Calculated properties

Within rev-vdW-DF2, NiCl2* → NiCl* + Cl* over Ni-terminated δ-Ni2Si(100) (axes b < a < c) in the presence of 9.6 O per nm² (1.05 nm² cell) (remark: the layer has a lower arrangement that the search missed; the barrier may be too high, as the path starts above the reactants' lowest state; the surface itself rearranges; the layer rearranges into a higher form than its reference, and a lower one may exist; may include a further rebuilding of the surface; the saddle is mainly another motion than the bond's breaking) is found to have a Ni-Cl separation at the saddle point for the dissociating bond of 2.35 angstrom, a magnitude of the imaginary vibrational wavenumber at the saddle point, slab kept rigid of 9 1/cm, a total net Bader charge of the adsorbed species in the TS geometry of -0.36 e and a zero-point energy correction to the forward activation energy of 0.00 eV.